First-principles data

r²SCAN+rVV10 run on triclinic Br8 Cs1 H2 Pa1 in #2 finished: EFG V_zz (H) = 1.74 ×10²¹ V/m², η of the EFG at H = 0.01, magnitude of C_Q(H) = 0.120 MHz, highest pure quadrupole resonance frequency of hydrogen = 0.090 MHz
r²SCAN+rVV10 run on monoclinic PuHfCl6 (plutonium hafnium chloride) in #12 finished: magnetization M = 0.75 Bohr magnetons per atom